Simulation summary

According to PET-OMat-S (machine-learned potential), the (111) surface of L12 MnPt3 [Pm-3m] (4.5 Å film) has a surface formation energy of 1.57 J/m^2.

At the MACE-MPA-0+D3(BJ) (machine-learned potential) level, the ZrGeO4 (1 0 0) surface [I-4m2] (7.6 Å thick) shows a surface formation energy of 0.93 J/m^2.

At the r2SCAN level, the (1 0 0) face of RuNiAl3 intermetallic [I4mm] (10.7 Å thick) shows a surface formation energy of 2.48 J/m^2.

At the PBE level, the MnP-type NiSi (0 0 1) surface (14.0 Å thick) shows a surface formation energy of 1.84 J/m^2.

According to PBEsol, the rutile GeO2 (1 0 0) surface (6.6 Å thick) has a surface formation energy of 1.10 J/m^2.

At the BLYP level, the (110) surface of antifluorite Li2S [Fm-3m] (8.1 Å film) (remark: doubtful: it includes the strain energy of another functional's geometry) shows a surface formation energy of 0.42 J/m^2.

According to PET-OMat-S (machine-learned potential), the (0 1 0) face of zirconium titanium silicide ZrTiSi2 [Pmn21] (20.3 Å thick) has a surface formation energy of 2.21 J/m^2.

According to LDA, the (1 1 0) face of magnesium vanadium oxide MgV2O6 [C2/m] (6.4 Å thick) has a surface formation energy of 0.75 J/m^2.

At the r2SCAN level, the (010) surface of FeNiB2 [Pmn21] (20.8 Å film) (remark: doubtful) shows a surface formation energy of 2.64 J/m^2.

According to SevenNet-0 (machine-learned potential), the (11-20) surface of IrPtAu2 [P-6m2] (8.3 Å film) has a surface formation energy of 1.48 J/m^2.

At the PBEsol level, the Ni2AsI (11-20) surface [P-6m2] (7.5 Å thick) (remark: doubtful: it includes the strain energy of another functional's geometry) shows a surface formation energy of 0.40 J/m^2.

According to PBEsol, the GeSiO4 (0 0 1) surface [P21] (14.1 Å thick) has a surface formation energy of 1.58 J/m^2.

At the r2SCAN level, the (10-10) surface of V2AlC MAX phase [P63/mmc] (12.6 Å film) (remark: doubtful: it includes the strain energy of another functional's geometry) shows a surface formation energy of 3.27 J/m^2.

According to SevenNet-l3i5 (machine-learned potential), the tetragonal HfO2 (1 0 0) surface (8.9 Å thick) has a surface formation energy of 1.40 J/m^2.

According to PBEsol, the Nb2CN (10-10) surface [R-3m] (3.6 Å thick) has a surface formation energy of 2.66 J/m^2.

At the SevenNet-l3i5+D3(BJ) (machine-learned potential) level, the (1 1 0) face of rhodium tantalum oxide RhTaO4 [I41md] (9.5 Å thick) shows a surface formation energy of 1.48 J/m^2.

According to PBE, the (10-10) surface of Mg3Li2Au [P-3m1] (12.0 Å film) (remark: doubtful: it includes the strain energy of another functional's geometry) has a surface formation energy of 0.96 J/m^2.

According to MACE-MPA-0 (machine-learned potential), the CsTlP2S6 (1 0 0) surface [Imm2] (14.2 Å thick) has a surface formation energy of 0.07 J/m^2.

At the LDA level, the (10-10) surface of wurtzite MgTe [P63mc] (4.0 Å film) (remark: doubtful: it includes the strain energy of another functional's geometry) shows a surface formation energy of 0.34 J/m^2.

At the PBE level, the D019 MgCd3 (0001) surface (10.1 Å thick) shows a surface formation energy of 0.35 J/m^2.

According to CHGNet 0.3.0 (machine-learned potential), the Si2N2O (1 1 0) surface [Cmc21] (18.8 Å thick) has a surface formation energy of 1.57 J/m^2.

At the PET-OMat-S (machine-learned potential) level, the orthorhombic NiGe (0 0 1) surface (5.7 Å thick) shows a surface formation energy of 1.18 J/m^2.

According to r2SCAN, the rock salt CdSe (1 1 0) surface (4.0 Å thick) has a surface formation energy of 0.41 J/m^2.

According to PBE, the (1 1 0) face of zirconium titanium nitride ZrTiN2 [P4/mmm] (4.5 Å thick) has a surface formation energy of 1.29 J/m^2.

At the PET-OMat-S (machine-learned potential) level, the Nb2VCN2 (0 0 1) surface [I4/mmm] (6.7 Å thick) shows a surface formation energy of 0.34 J/m^2.

According to PBEsol, the (10-10) face of gold copper antimonide AuCuSb2 [P-3m1] (14.9 Å thick) has a surface formation energy of 0.55 J/m^2.

According to vdW-DF-cx, the (0 1 0) face of calcium zinc fluoride CaZnF4 [Cmmm] (7.1 Å thick) has a surface formation energy of 0.62 J/m^2.

At the PET-OMat-S (machine-learned potential) level, the (100) surface of CaN2 [I4/mmm] (3.5 Å film) shows a surface formation energy of 0.56 J/m^2.

According to LDA, the SnGeN2 (0 1 0) surface [Ima2] (11.7 Å thick) (remark: doubtful: it includes the strain energy of another functional's geometry) has a surface formation energy of 1.25 J/m^2.

According to SevenNet-l3i5+D3(BJ) (machine-learned potential), the beta-BeO (0 0 1) surface (9.4 Å thick) has a surface formation energy of 2.12 J/m^2.

According to MACE-MPA-0 (machine-learned potential), the (0001) surface of Mn3Sn [P63/mmc] (4.2 Å film) has a surface formation energy of 1.15 J/m^2.

According to PBE, the (100) surface of Ru2GeSi [P21] (9.6 Å film) has a surface formation energy of 1.77 J/m^2.